According to DFT (r2SCAN), Re₂Ti₅Zn (P4/mmm) has a V/N of 16 A^3/atom.

According to DFT (r2SCAN), CeLa₂O₅ (R-3m) has a V/N of 15 A^3/atom.

At the r2SCAN+rVV10 level, Zn2GeSiAs4 (P2221) shows a V/N of 22 A^3/atom.

According to DFT (r2SCAN), Cs₂F₂PbS (Pmn2₁) has a V/N of 27 A^3/atom.

According to DFT (r2SCAN), BCr₂ (Fddd) has a spectral bandwidth of optical hyperbolicity of 0.00 eV, a CIE 1976 a,b chroma of 1, a lightness in CIE L*a*b* colour space of 80, a color coordinate a* of 0.00, a colour coordinate b* of 0.00 and an α_sol (flat surface) of 40 %.

According to hybrid DFT (HSE06), AgBiOSe (P4/nmm) has a formation energy of -0.6 eV/atom.

According to DFT (r2SCAN), Al₁₂W (Im-3) has a spin polarization P of the electric current (P < 0 for minority spin) of 0.0 %, a ħω_p (minimum over directions) of 3.57 eV, a maximum directional plasma frequency ω_p,max of 3.57 eV, a resistivity–MFP product of 23.5 10⁻¹⁶ Ω m², a ρ_0λ along the optimal transport axis of 23.5 10⁻¹⁶ Ω m² and a resistivity scaling figure of merit ρ_0 × λ (worst axis) of 23.5 10⁻¹⁶ Ω m².

At the DFT (r2SCAN) level, B₄Li₂O₇ (I4₁cd) shows a direction-averaged CLTE at 300 K (full QHA with r2SCAN) of -1.5 ×10⁻⁶ K⁻¹ and a fraction of the positive contribution to thermal expansion canceled by modes with negative Grüneisen parameters at 300 K (r2SCAN) of 136 %. When it is measured, the linear thermal expansion coefficient is 3.7 10⁻⁶/K (single crystal, along c, 293 to 308 K).

At the r2SCAN+rVV10 level, Cd₂CuGaTe₄ (I-42m) shows a net magnetic moment μ of 0.0 Bohr magnetons per atom.

At the DFT (r2SCAN) level, Ge₂H₆IrMg₆ (I4/mmm) shows a net magnetic moment μ of 0.0 Bohr magnetons per atom.

At the DFT (r2SCAN) level, Cl₃GeLi (R-3) shows a highest Γ-point phonon frequency without LO–TO splitting of 322 cm⁻¹, a position of the strongest Raman peak between 120 and 400 cm⁻¹ of 318 cm⁻¹, a Raman scattering efficiency of the strongest peak in the 120–400 cm⁻¹ range of 216.8 10⁻⁹ per cm and steradian, a Raman efficiency summed over all non-longitudinal modes between 120 and 400 cm⁻¹ of 507.0 10⁻⁹ per cm and steradian and a peak area of the strongest Raman mode in the 120–400 cm⁻¹ region normalized to the area of the entire spectrum of 29 %.

According to r2SCAN+D4, CN₂Zn (I-42d) has a closest approach in energy of the top valence band to the next lower band around the VBM of 0.05 eV, a hole effective mass in the lightest direction of 1.04 m_e, a hole effective mass in the heaviest direction of 4.77 m_e and an energy separation between the highest and second-highest valence bands at the VBM k-point of 0.09 eV.